Crystal & Space group & System & Functional & Remark & E$_{surf}$ [J m⁻²] \\
\hline
hexagonal Ru$_{7}$B$_{3}$ & P6$_{3}$mc, hexagonal & (0001) face & DFT-PBEsol & - & 2.97 \\
monoclinic Sc$_{6}$Te$_{2}$Se & C2/m, monoclinic & (310) face & r2SCAN+rVV10 & - & 1.00 \\
Na2Sn2Se3 & P21/c & (001) surface & r2SCAN+rVV10 & perhaps lowered by a distortion & 0.38 \\
tetragonal Lu$_{2}$BiO$_{2}$ & I4/mmm, tetragonal & (105) face & DFT-r2SCAN & - & 1.07 \\
hexagonal LaPt$_{4}$Zn$_{6}$ & P-6m2, hexagonal & (11-21) face & DFT-r2SCAN & - & 1.29 \\
cubic Ir$_{3}$Ge$_{7}$ & Im-3m, cubic & (211) face & DFT-r2SCAN & - & 0.94 \\
monoclinic PbCu$_{2}$CdSe$_{3}$S & Cm, monoclinic & (021) face & DFT-r2SCAN & - & 0.34 \\
rhombohedral Ti$_{2}$VC$_{2}$ & R-3m, rhombohedral & (0001) face & DFT-r2SCAN & - & 1.75 \\
cubic RuSeS & P2$_{1}$3, cubic & (100) face & DFT-r2SCAN & - & 1.13 \\
tetragonal Co$_{5}$Ru$_{11}$ & P4/mmm, tetragonal & (101) face & DFT-r2SCAN & - & 2.29 \\
trigonal Na$_{2}$SO$_{3}$ (sodium sulfite) & P-3, trigonal & (10-12) face & DFT-r2SCAN & - & 0.43 \\
cubic FeSi$_{26}$C$_{27}$ & F-43m, cubic & (110) face & DFT-r2SCAN & - & 3.04 \\